Computed values

A surface Si atom (bonded to 3 Si, and to In of the adsorbate; 0.1 Å below the adsorbate-free surface's top heavy atom) beside intact adsorbed InMe3 on clean (100) surface of silicon with p(2×2) ordering of buckled dimers (surface coverage 0.85 nm⁻²) was studied in PBEsol ΔSCF on r2SCAN+rVV10 geometries (remark: its lab check passed, but had no case like this; at best metastable, as a reacted form is lower), where its Si 2p3/2 XPS peak position on a binding-energy scale zeroed at the adsorbate-free surface's vacuum level and calibrated with one measured line equals 103.84 eV and its Si 2p3/2 core-level shift with respect to the substrate line equals -0.50 eV. A Si atom (in H4NSi; bonded to 2 H and N, and to O of the surface) of the adsorbed product of the step O-SiH2(NEt2)* + NH3 → O-SiH2(NH2)* + HNEt2 (earlier: SiH2(NEt2)2 binds at O-H and loses NEt2 as HNEt2) on silanol-terminated SiO2 (α-cristobalite, (101) face) with 4.9 single ≡Si–OH sites per nm² (surface coverage 0.61 nm⁻²) was studied in PBEsol ΔSCF on r2SCAN+rVV10 geometries (remark: its lab check passed, but had no case like this; the product may have lower forms), where its Si 2p3/2 XPS peak position on a binding-energy scale zeroed at the adsorbate-free surface's vacuum level and calibrated with one measured line equals 107.57 eV and its Si 2p3/2 core-level shift with respect to the substrate line equals -0.83 eV.